Simulation summary

Compound  Space group  Method  Net moment [μB per atom]
tetragonal NaPd4Zn8  No. 139  DFT-r2SCAN  0.00